Simulation summary

aqueous H2O2 oxidation of Si(OH)2F-CH2SiH3 at its Si-C bond (cluster model of SiC or SiCO), 3 further explicit waters, etchant at 1 mol/L, multistep oxidation; ωB97M-V/C-PCM//B3LYP-D4 (remark: this method missed its lab check; probably too high, as this functional overestimates saddles with a long O-O bond); Gibbs energy of the second transition state relative to the separated reactants (C-O forms, Si-C breaks, O-O breaks and H transfer, 25 °C): 144.1 kJ/mol
zincblende GaAs (F-43m, No. 216), Se(As)-V(Ga), in its lowest form at each charge; DD-r²SCAN; relaxation volume (charge -2, Fermi level at the valence band top): -12.1 Å³; relaxation volume (charge -2, Fermi level at the conduction band bottom): -48.6 Å³; slope of the formation energy with tensile biaxial strain in the (001) plane (charge -2, Fermi level at the valence band top): 65 meV/%; slope of the formation energy with tensile strain under uniaxial stress along [110] (charge -2, Fermi level at the valence band top, minimum over orientations): 30 meV/%; slope of the formation energy with tensile strain under uniaxial stress along [110] (charge -2, Fermi level at the valence band top, maximum over orientations): 33 meV/%
the gas-phase dissociative ionization e⁻ + Co(CO)(NO)(py) → Co(CO)(NO) + pyridine⁺ + 2 e⁻, py: pyridine; ωB97M-V//ωB97X-D3(BJ) (remark: not checked against measurements; spin-contaminated); thermochemical threshold energy at 0 K: 10.39 eV
Si-C scission in Si(OH)3-CF3 by H3O⁺-mediated hydrolysis in water, modelling a low-k film before or after plasma exposure, 3 further explicit waters, etchant at 1 mol/L, associative path; ωB97M-V/C-PCM//B3LYP-D4 (remark: this method missed its lab check; probably too high, as the hydronium must stay beside the bond); Gibbs energy barrier at 25 °C (largest rise from the reactants or any minimum reached first): 168.8 kJ/mol; log10 of the Eyring rate per bond in s⁻¹ (25 °C, 1 mol/L of etchant): -16.8
gas-phase dissociative ionization e⁻ + ReO2(NMe2) → ReO2 + NMe2⁺ (rearranged) + 2 e⁻; r²SCAN-D4//ωB97X-D3(BJ) (remark: not checked against measurements); thermochemical threshold energy at 0 K: 10.33 eV
intermetallic Ni2Al3 (P-3m1, No. 164), freestanding (10-10) thin film (t = 2.84 nm), 25 atomic layers, both faces Al-terminated, 300 K, current along [0001]; PBEsol on rescaled r²SCAN geometries (remark: not checked against measurements); ballistic conductance per width: 13.6 G₀/nm; ballistic conductance per cross-sectional area: 0.371 ×10¹⁵ S/m²; ratio to the bulk's ballistic conductance per area: 0.803; ratio to the bulk's conductivity (at the same constant relaxation time): 0.710
interstitial O at the Σ5 (310)[001] symmetric tilt grain boundary in rock-salt TiN, one solute atom per 0.57 nm²; RPBE (remark: not checked against measurements); Rice-Wang change in the work of separation per solute atom (negative if embrittling) (solute at its most stable site on either fracture surface): -1.71 eV
Si44O66 model of amorphous SiOₓ with x = 1.5, one HF molecule, at one cell's bottleneck, in a ring of 8 Si and 7 O atoms, centred 1.81 Å from the nearest atom of the undisturbed glass, closest contact H to O 1.68 Å; r²SCAN+rVV10 (remark: the glass is a bond-switching model); length of the hop over the barrier: 3.1 Å; largest net move of an atom of the glass in the hop over the barrier: 0.4 Å; barrier of that single hop from its shallower side (at coarser settings): 0.43 eV; barrier of that single hop from its deeper side (at coarser settings): 0.68 eV
gaseous Pd(CO)3, name: tricarbonylpalladium; binary-encounter-Bethe (BEB) theory on G0W0 levels//ωB97X-D3(BJ) (remark: not checked against measurements); total electron-impact ionization cross section at 10 eV: 0.233 Å²; total electron-impact ionization cross section at 12 eV: 1.09 Å²; total electron-impact ionization cross section at 15 eV: 2.30 Å²; total electron-impact ionization cross section at 20 eV: 4.96 Å²; total electron-impact ionization cross section at 30 eV: 9.53 Å²; total electron-impact ionization cross section at 50 eV: 13.7 Å²
dissociation of adsorbed ZrBr2 into adsorbed ZrBr and adsorbed Br on the Si-terminated (021) surface of ZrSi2 (c < a < b setting); rev-vdW-DF2; Zr-Br distance in the transition state (breaking bond): 3.17 Å; magnitude of the transition state's imaginary frequency (rigid slab): 72 cm-1; net Bader charge on the adsorbate in the transition state: 0.31 e; zero-point correction to the forward barrier: -0.01 eV
short-circuited TiB2(0001)/Ga0.67Sc0.33N(0001)/TiB2(0001) capacitor with a wurtzite film and Ti-terminated electrodes, 8 cation planes thick, ordered alloy with zigzag chains of the rarer cation, AlB2-type TiB2 strained to fit the film, single domain; RPBE on r²SCAN+rVV10 geometries (remark: the same calculation in HSE06 missed its lab check; the electrode is strained by up to 5.3%; an interface reacted; rough, as the potential in the film isn't linear); electron barrier (interface that the polarization points away from): 0.76 eV; electron barrier (interface that the polarization points toward): 1.10 eV; hole barrier (interface that the polarization points away from): 2.38 eV; hole barrier (interface that the polarization points toward): 2.03 eV
SiO2 (P4_12_12, No. 92), α-cristobalite structure, in tension along [100], other stresses relaxed; RPBE; true tensile stress (at 20% tensile strain): 24.8 GPa; true tensile stress (at 22.5% tensile strain): 28.3 GPa; true tensile stress (at 25% tensile strain): 31.7 GPa; true tensile stress (at 27.5% tensile strain): 35.0 GPa; true tensile stress (at 30% tensile strain): 37.9 GPa; true tensile stress (at 32.5% tensile strain): 40.5 GPa
Pt(111) slab with a p(2×2) array of O adatoms in threefold fcc positions (¼ monolayer), surface Pt atom (bonded to 9 Pt, and to C of the adsorbate; 1.0 Å below the adsorbate-free surface's top heavy atom) beside the adsorbed product of the step RuCp2 → C10H9Ru* + H* (RuCp2 dissociates at a C-H bond of a ring), coverage 0.94 per nm²; r²SCAN ΔSCF on r²SCAN+rVV10 geometries (remark: its lab check passed, but had no case like this; the program warned about the relaxation's electronic state; the product may have lower forms); core-level Pt 4f7/2 binding energy (from the Fermi level, calibrated to one measured line): 71.78 eV; core-level Pt 4f7/2 binding-energy shift (relative to the substrate's own line): 0.72 eV; initial-state part of the Pt 4f7/2 shift (relative to the substrate's own line): 0.26 eV; final-state (screening) part of the Pt 4f7/2 shift (relative to the substrate's own line): 0.46 eV
4H-SiC (P6_3mc, No. 186), Be(Si)-H(i), in its lowest form at each charge; HSE06 (remark: not checked against measurements); relaxation volume (charge 0): 3.0 Å³; slope of the formation energy with tensile biaxial strain in the (001) plane (charge 0): 15 meV/%; slope of the formation energy with tensile strain under uniaxial stress along [100] (charge 0, minimum over orientations): -32 meV/%; slope of the formation energy with tensile strain under uniaxial stress along [100] (charge 0, maximum over orientations): 25 meV/%
MoF5 adsorbate on the silicon-terminated (110) face of Mo3Si already covered by 17.7 additional silicon atoms per square nanometer, 1.35 nm² cell; rev-vdW-DF2 (remark: this method missed its lab check on clean surfaces; the surface itself rearranges; an adsorbed state may be short-lived; the search may have missed a lower arrangement of the layer); change in adsorption energy from the clean surface (positive if weaker): 0.88 eV
Ru (P63/mmc), solute Mn on the (0001) surface, unreconstructed, with the B step (close-packed, with a triangular microfacet), on the vicinal (01-19) surface with terraces 10.5 Å wide on average, between A and B steps in turn, one Mn per 8.1 Å of step, with Mn as an adatom on the terrace, in an hcp hollow; r²SCAN+rVV10 on rescaled PBEsol geometries (remark: relaxed with another moment than this method's; this functional magnetizes the slab); magnetic moment of Mn: 4.1 μB
ordered Mg0.5Zn0.5Se (P-4m2, No. 115), point defect Ga(Zn), an ordered alloy; DD-RSH-CAM (remark: a lower state may be missing; a further charge may be stable; this method missed its lab check); highest stable charge: 1 e; lowest stable charge: -1 e
clean Ta(110) single-crystal surface, ordered monolayer of the carboxylic acid C12H24O3 (R-COOH → RCOO* + ½ H2, R = 11-hydroxyundecyl), 5.21 molecules per nm², 2 per cell; optB88-vdW on rev-vdW-DF2 geometries (remark: not checked against measurements; noisy by about 0.05 eV); work function of the uncoated surface: 4.99 eV
alpha-Ge, Sb(Ge)-V(Ge), at the measured lattice, charge -2, spin 1/2, about Cs symmetry, nucleus: Ge with 4 Ge at 2.45 to 2.46 Å, 4.3 Å from the atom with the most spin, mean of 2 alike; HSE06 (remark: probably depends on the cell's size); net spin on the atom (in its Voronoi cell): 0.017 electrons; net s spin on the atom (in its PAW sphere): 0.001 electrons; net p spin on the atom (in its PAW sphere): 0.009 electrons
hexagonal La2O3, Al(La)-H(i), charge 0, spin 1/2, about C1 symmetry; DD-PBE0 on HSE06 geometries (remark: this charge is never the stable one; the cell is far too small for this state); net spin on all the Al atoms: 0.00 electrons; net spin on all the H atoms: 0.00 electrons; net spin on all the La atoms: 0.55 electrons; net spin on all the O atoms: 0.45 electrons
AlF(ads) on NiAl(100) with Al termination; rev-vdW-DF2; zero-point energy change on adsorption: 0.05 eV; net Bader charge on the adsorbate: -0.03 e; work function change on adsorption (one adsorbate per 1.0 nm²): 0.86 eV; highest harmonic wavenumber of the adsorbate: 784 cm-1
α-In2Se3-type In2S3 bilayer with the fourfold sides facing outward, sliding AbBcA BaCcB → AbBcA CbAaC, at -4% biaxial strain, sites lettered from the bottom, anions in capitals; r²SCAN+rVV10 (remark: not checked against measurements); magnitude of the electrostatic potential step across a lone α-In2Se3-type In2S3 layer on this lattice: 1.691 V; 2D elastic constant C11 of one layer: 109.4 N/m; 2D elastic constant C12 of one layer: 47.2 N/m
substitutional F at the O site in a-InGaZnO with In:Ga:Zn = 5:1:3, mean over sites; DD-PBE0 (remark: a learned potential made the glass; not checked against measurements; the sites that gave a value needn't be typical; some of the neutral vacancies are shallow in r2SCAN, and may ionise in a larger cell); Fermi level, counted upwards from the conduction band minimum, at which the ion takes two electrons and parts into a neutral O vacancy and a distant ion (charge +1): 0.60 eV
Ti3SiC2 (P6_3/mmc, No. 194), point defect Pd(C); RPBE on r²SCAN geometries (remark: not checked against measurements); solution energy (against bulk Pd and diamond): 4.92 eV